First-principles data

| compound | symmetry | case | theory | result |
|---|---|---|---|---|
| WVC2 | Pmm2 | +2.4% shear deformation between [001] and [100] | r²SCAN | mean distance to the closest neighbouring atom 2.127 Å; shortest W–neighbor distance in the first coordination shell 2.148 Å; maximum first-shell W–neighbour separation r_max 2.186 Å |
| HfSnSe4 | Cmmm | in the TiSnSe4 lattice | r²SCAN | mean distance to the closest neighbouring atom 2.605 Å; avg. NN distance at the Hf site (6 neighbors) 2.607 Å |
| HfTiN2 | P4/mmm | +1.5% shear deformation between [110] and [001] | GGA-PBE | mean distance to the closest neighbouring atom 2.133 Å; shortest N–neighbor distance in the first coordination shell 2.041 Å; maximum first-shell N–neighbour separation r_max 2.342 Å |
| FeCoB2 | Pmn21 | -1.5% (010) biaxial strain, out-of-plane dimension fixed | GGA-PBE | mean distance to the closest neighbouring atom 1.941 Å; shortest Fe–neighbor distance in the first coordination shell 2.106 Å; maximum first-shell Fe–neighbour separation r_max 2.136 Å |